Computed values

We ran r²SCAN+rVV10 on a slab model of the monoclinic HfO<sub>2</sub> (-111) surface (P21/c, free-standing, 6 cation layers) (bare slab, 2 La_Hf + 1 V_O per 44 Å² cell, La in the topmost cation layer) (remark: this method missed its lab check) and found that its energy change on moving La from the middle of the film to the given site (negative if favorable) is -1.635 eV per La.
When a free-standing (101) film of 6 cation layers cut from tetragonal (P42/nmc) Hf0.5Zr0.5O2 (indexed on a 3.6 × 3.6 × 5.2 Å cell, Hf and Zr in alternate planes, bare, doped with 1 La for Hf and 1 interstitial H per 45 Å² cell, dopants in the outermost cation layer) is calculated with LDA on r²SCAN+rVV10 geometries (remark: the same calculation in r2SCAN+rVV10 missed its lab check; the doped film is only metastable with the dopants in the middle), the energy change on moving La from the middle of the film to the given site (negative if favorable) is -2.727 eV per La.